Calculated properties

* 4H-silicon carbide, Si-site vacancy paired with a Ga-for-Si substitution, in the lowest form on its migration path: HSE06 (remark: a rival form or path lies close; the pair may not be bound; not checked against measurements) charge-state -1 relaxation volume, Fermi level pinned to the valence band edge -4.7 Å³, ΔV_rel (q = -1, EF = EC) -5.0 Å³
* B2 nickel monoaluminide [Pm-3m], Mn-for-Al substitution: PBEsol (remark: not checked against measurements) defect relaxation volume -0.2 Å³, local magnetic moment on the solute atom 3.2 Bohr magnetons, change in total magnetic moment due to the defect 4.0 Bohr magnetons, strain derivative of the formation energy under tensile biaxial strain in the (001) plane 1 meV/%, strain derivative of the defect formation energy under uniaxial tension along [100] 0 meV/%
* bixbyite indium sesquioxide [Ia-3], Ca-for-In substitution, in its lowest form at each charge: DD-r2SCAN (remark: not checked against measurements) charge-state -1 relaxation volume, Fermi level pinned to the valence band edge 5.6 Å³, ΔV_rel (q = -1, EF = EC) -0.1 Å³, change in formation energy per unit tensile biaxial strain in the (001) plane for charge state -1 with the Fermi level at the valence band maximum -64 meV/%, lowest slope of formation energy vs. tensile strain among defect orientations, uniaxial stress along [110], charge -1, Fermi level at the valence band maximum -26 meV/%, max ∂E_form/∂ε for [110] uniaxial stress, tension positive, maximum taken over orientations, charge state q = -1, εF = VBM -18 meV/%
* diamond cubic Si [Fd-3m], Ni on Si's site, in its lowest form at each charge: DD-r2SCAN (remark: the spin is unsure) defect relaxation volume for q = 0 -8.4 Å³, lowest (most negative or least positive) strain derivative of the formation energy among defect orientations, (001) biaxial tension, q = 0 -16 meV/%, largest (most positive or least negative) strain derivative of the formation energy among defect orientations, (001) biaxial tension, q = 0 213 meV/%, strain derivative of the defect formation energy for uniaxial stress along [110] (tensile strain positive), charge state 0, minimum over defect orientations -54 meV/%, maximum ∂E_form/∂ε over orientations, uniaxial tension along [110] with lateral relaxation, charge state 0 100 meV/%
* IGZO [P2/m], W-for-In substitution paired with a N-for-O substitution, with its cations ordered, in its lowest form at each charge: HSE06 (remark: not checked against measurements) charge-state +1 relaxation volume, Fermi level pinned to the valence band edge 0.7 Å³, ΔV_rel (q = +1, EF = EC) 4.4 Å³
* wurtzite zinc(II) oxide, H in an interstitial position paired with a N-for-O substitution, in its lowest form at each charge: HSEsol (remark: not checked against measurements) charge-state +1 relaxation volume, Fermi level pinned to the valence band edge 8.0 Å³, ΔV_rel (q = +1, EF = EC) 10.4 Å³, change in formation energy per unit tensile biaxial strain in the (001) plane for charge state +1 with the Fermi level at the valence band maximum -93 meV/%, lowest slope of formation energy vs. tensile strain among defect orientations, uniaxial stress along [100], charge +1, Fermi level at the valence band maximum -42 meV/%, max ∂E_form/∂ε for [100] uniaxial stress, tension positive, maximum taken over orientations, charge state q = +1, εF = VBM -17 meV/%
* niobium metal [Im-3m], Mn-vacancy complex, in the lowest form on its migration path: PBEsol (remark: this method missed its lab check) defect relaxation volume -15.5 Å³
* alpha-Al2O3 [R-3c], Cd on Al's site, in its lowest form at each charge: HSE06 (remark: not checked against measurements) defect relaxation volume for q = 0 11.0 Å³
* monoclinic hafnium dioxide, Hf-site vacancy paired with a F-for-O substitution, in its lowest form at each charge: DD-r2SCAN (remark: not checked against measurements) charge-state -3 relaxation volume, Fermi level pinned to the valence band edge 9.6 Å³, ΔV_rel (q = -3, EF = EC) 5.8 Å³, change in formation energy per unit tensile biaxial strain in the (001) plane for charge state -3 with the Fermi level at the valence band maximum -167 meV/%, rate of change of formation energy with axial tensile strain, stress applied along [100] only, charge -3, electron chemical potential at the valence band maximum -173 meV/%
* CaAl4 [I4/mmm], Ca-site vacancy: r²SCAN relaxation volume V_rel calculated with a supercell of 180 lattice sites -2.9 Å³, vacancy-to-nearest-Al distance 3.26 Å
* hexagonal gallium(III) nitride, Na-for-Ga substitution, in its lowest form at each charge: DD-r2SCAN (remark: not checked against measurements) charge-state -1 relaxation volume, Fermi level pinned to the valence band edge 8.3 Å³, ΔV_rel (q = -1, EF = EC) 2.2 Å³, change in formation energy per unit tensile biaxial strain in the (001) plane for charge state -1 with the Fermi level at the valence band maximum -142 meV/%, lowest slope of formation energy vs. tensile strain among defect orientations, uniaxial stress along [100], charge -1, Fermi level at the valence band maximum -63 meV/%, max ∂E_form/∂ε for [100] uniaxial stress, tension positive, maximum taken over orientations, charge state q = -1, εF = VBM -41 meV/%
* AlIr [Pm-3m], H in an interstitial position, most stable site, H next to 2 Ir and 4 Al: r²SCAN (remark: the real crystal is probably full of vacancies, unlike this ideal one; rough, from a coarse k-mesh) defect relaxation volume 4.9 Å³